{"compound": "Ba3Zn2As4", "space_group": "C2/m", "method": "r2SCAN+rVV10", "current spin polarization P (majority minus minority) [%]": 0.00, "r.m.s. velocity on the Fermi surface [10⁵ m/s]": 3.18, "lowest Drude plasma frequency in any crystal direction [eV]": 0.23, "resistivity–mean free path product [10⁻¹⁶ Ω m²]": 181.2, "ρ_0λ along the optimal transport axis [10⁻¹⁶ Ω m²]": 116.3, "ω_p,a [eV]": 0.51}
{"compound": "Y3SiS2", "space_group": "Immm", "method": "r2SCAN meta-GGA", "current spin polarization P (majority minus minority) [%]": 0.00, "lowest Drude plasma frequency in any crystal direction [eV]": 3.70, "largest plasma energy ħω_p along any direction [eV]": 4.46, "resistivity–mean free path product [10⁻¹⁶ Ω m²]": 22.7, "ρ_0λ along the optimal transport axis [10⁻¹⁶ Ω m²]": 20.1, "ρλ figure of merit along the least favorable axis [10⁻¹⁶ Ω m²]": 26.1}
{"compound": "Sc2Ag3", "space_group": "I4/mmm", "method": "r2SCAN meta-GGA", "current spin polarization P (majority minus minority) [%]": 0.00, "lowest Drude plasma frequency in any crystal direction [eV]": 4.09, "largest plasma energy ħω_p along any direction [eV]": 4.30, "resistivity–mean free path product [10⁻¹⁶ Ω m²]": 13.3, "ρ_0λ along the optimal transport axis [10⁻¹⁶ Ω m²]": 13.3, "ρλ figure of merit along the least favorable axis [10⁻¹⁶ Ω m²]": 13.4}
{"compound": "Nb2AuAl3", "space_group": "P63/mmc", "method": "r2SCAN meta-GGA", "current spin polarization P (majority minus minority) [%]": 0.00, "lowest Drude plasma frequency in any crystal direction [eV]": 1.95, "largest plasma energy ħω_p along any direction [eV]": 3.44, "resistivity–mean free path product [10⁻¹⁶ Ω m²]": 30.6, "ρ_0λ along the optimal transport axis [10⁻¹⁶ Ω m²]": 17.0, "ρλ figure of merit along the least favorable axis [10⁻¹⁶ Ω m²]": 51.0}
{"compound": "D022 NbAl3", "method": "r2SCAN meta-GGA", "current spin polarization P (majority minus minority) [%]": 0.00, "lowest Drude plasma frequency in any crystal direction [eV]": 1.54, "largest plasma energy ħω_p along any direction [eV]": 1.76, "resistivity–mean free path product [10⁻¹⁶ Ω m²]": 77.6, "ρ_0λ along the optimal transport axis [10⁻¹⁶ Ω m²]": 63.7, "ρλ figure of merit along the least favorable axis [10⁻¹⁶ Ω m²]": 87.0}
{"compound": "AgTe3", "space_group": "Im-3m", "method": "r2SCAN meta-GGA", "current spin polarization P (majority minus minority) [%]": 0.00, "lowest Drude plasma frequency in any crystal direction [eV]": 6.53, "largest plasma energy ħω_p along any direction [eV]": 6.53, "resistivity–mean free path product [10⁻¹⁶ Ω m²]": 12.2, "ρ_0λ along the optimal transport axis [10⁻¹⁶ Ω m²]": 12.2, "ρλ figure of merit along the least favorable axis [10⁻¹⁶ Ω m²]": 12.2}
{"compound": "K5Na3Nb5W3O24", "space_group": "P1", "method": "r2SCAN meta-GGA", "current spin polarization P (majority minus minority) [%]": 3, "lowest Drude plasma frequency in any crystal direction [eV]": 3.34, "largest plasma energy ħω_p along any direction [eV]": 3.47, "resistivity–mean free path product [10⁻¹⁶ Ω m²]": 26.0, "ρ_0λ along the optimal transport axis [10⁻¹⁶ Ω m²]": 24.4, "ρλ figure of merit along the least favorable axis [10⁻¹⁶ Ω m²]": 26.9}
{"compound": "BaBiO3", "space_group": "Pm-3m", "method": "r2SCAN meta-GGA", "current spin polarization P (majority minus minority) [%]": 0.00, "lowest Drude plasma frequency in any crystal direction [eV]": 4.06, "largest plasma energy ħω_p along any direction [eV]": 4.06, "resistivity–mean free path product [10⁻¹⁶ Ω m²]": 26.1, "ρ_0λ along the optimal transport axis [10⁻¹⁶ Ω m²]": 26.1, "ρλ figure of merit along the least favorable axis [10⁻¹⁶ Ω m²]": 26.1}
{"compound": "CaGa4", "space_group": "I4/mmm", "method": "r2SCAN meta-GGA", "current spin polarization P (majority minus minority) [%]": 0.00, "lowest Drude plasma frequency in any crystal direction [eV]": 2.94, "largest plasma energy ħω_p along any direction [eV]": 5.75, "resistivity–mean free path product [10⁻¹⁶ Ω m²]": 22.0, "ρ_0λ along the optimal transport axis [10⁻¹⁶ Ω m²]": 17.2, "ρλ figure of merit along the least favorable axis [10⁻¹⁶ Ω m²]": 51.1}
{"compound": "HfTaPt6", "space_group": "P63/mmc", "method": "r2SCAN meta-GGA", "current spin polarization P (majority minus minority) [%]": 0.00, "lowest Drude plasma frequency in any crystal direction [eV]": 1.99, "largest plasma energy ħω_p along any direction [eV]": 2.63, "resistivity–mean free path product [10⁻¹⁶ Ω m²]": 29.0, "ρ_0λ along the optimal transport axis [10⁻¹⁶ Ω m²]": 23.5, "ρλ figure of merit along the least favorable axis [10⁻¹⁶ Ω m²]": 54.1}
{"compound": "Pt2Te3", "space_group": "R-3m", "method": "r2SCAN meta-GGA", "current spin polarization P (majority minus minority) [%]": 0.00, "lowest Drude plasma frequency in any crystal direction [eV]": 2.45, "largest plasma energy ħω_p along any direction [eV]": 4.17, "resistivity–mean free path product [10⁻¹⁶ Ω m²]": 26.2, "ρ_0λ along the optimal transport axis [10⁻¹⁶ Ω m²]": 20.5, "ρλ figure of merit along the least favorable axis [10⁻¹⁶ Ω m²]": 58.5}
{"compound": "PdPt4Sb2", "space_group": "P4/mmm", "method": "r2SCAN+rVV10", "current spin polarization P (majority minus minority) [%]": 0.00, "r.m.s. velocity on the Fermi surface [10⁵ m/s]": 6.31, "lowest Drude plasma frequency in any crystal direction [eV]": 4.68, "resistivity–mean free path product [10⁻¹⁶ Ω m²]": 12.8, "ρ_0λ along the optimal transport axis [10⁻¹⁶ Ω m²]": 10.4, "ρλ figure of merit along the least favorable axis [10⁻¹⁶ Ω m²]": 14.5}